Computed values

PBEsol gives the (11-20) surface of CuPt-ordered InAlP2 in R3m (8.0 Å film) an electron affinity of 4.18 eV.
PBEsol predicts that Ga substituting for Al in WAl12 in Im-3 (1 in 24) has a density of states within about 0.4 eV of the Fermi level of 0.330 states/eV per atom.
Tersoff (force field) gives diamond cubic Si in Fd-3m, cubic a longitudinal speed of sound in a polycrystal of 8.462 km/s, a transverse speed of sound in a polycrystal of 4.712 km/s and an elastic Debye temperature of 575.1 K. In the lab, it shows a longitudinal speed of sound of 8430 m/s, a transverse speed of sound of 5.4 km/s and a Debye temperature of 645 K (cubic, single crystal).
PBEsol predicts that the Rb2SbCl6 (111) surface in Fm-3m, cubic (11.7 Å thick film) has a surface energy of 0.06 J/m².
PBE gives substitutional Sb on the Ge site (Sb_{Ge}) (site 4 of 4) in SnSi5Ge6 in Pmm2, orthorhombic (substituted fraction x = 1/12) (remark: doubtful) a substitution energy of 0.72 eV.
r2SCAN+D3(BJ)-ATM predicts that substitutional Hf on the Ta site (Hf_{Ta}) in TaW2Si6 in C2/m, monoclinic (substituted fraction x = 1/5) has a density of states within about 0.4 eV of the Fermi level of 0.210 states/eV per atom.
r2SCAN predicts that a nanosheet of TiBr3 in R-3, rhombohedral (thickness 1 layer) has a largest spin moment on one atom of 0.851 μB.
LDA gives N substituting for O in cuprite-type Ag2O in Pn-3m (1 in 8) a lattice constant a of 4.626 Å, a mean distance from the doped site to its 4 nearest neighbours of 1.956 Å and a change in volume per atom of -0.824 %.
SevenNet-0 (machine-learned potential) gives Th4O4Se3S in I4mm, tetragonal a bulk modulus of 112 GPa.
vdW-DF gives the MgO (001) surface in Fm-3m, cubic (8.5 Å thick film) an ionization energy of 5.17 eV. When MgO (Fm-3m) is measured, the ionisation energy is 6.7 eV (MIES).
PBE predicts that a (110)-oriented film of SiO2 (~12 Å thick, outermost O replaced by S) has a mean distance to the nearest neighbour of 1.795 Å, a height between the outermost atoms of 12.62 Å and a distance from a replaced site to the nearest atom of the rest of the film of 2.092 Å.
PBEsol gives the YPt2Si2 (100) surface in P4/nmm, tetragonal (6.3 Å thick film) a density of states within about 0.2 eV of the Fermi level of 0.716 states/eV per atom.
PBEsol gives ottemannite Sn2S3 a theoretical smallest direct gap of 0.490 eV.
PBEsol gives a neutral Ga antisite on the Al site (Ga_{Al}) in GaAlP2 in R3m, rhombohedral (simulation box of 28 atoms) a mean outward shift of the defect site's first shell of neighbours of -0.012 Å and a largest shift of a host atom of 0.019 Å.
r2SCAN+D3(BJ)-ATM gives the fluorite-type SrF2 (311) surface (5.3 Å thick film) a surface energy of 1.15 J/m². In the lab, SrF2 (fluorite, Fm-3m) shows a surface energy of 0.26 J/m² (controlled cleavage).
r2SCAN+rVV10 gives substitutional In on the W site (In_{W}) in NbWS2Te2 in P-6m2, hexagonal (substituted fraction x = 1/4) a lattice constant a of 3.474 Å, a lattice constant c of 13.23 Å, a mean distance from the doped site to its 6 nearest neighbours of 2.630 Å and a change in volume per atom of 4.753 %.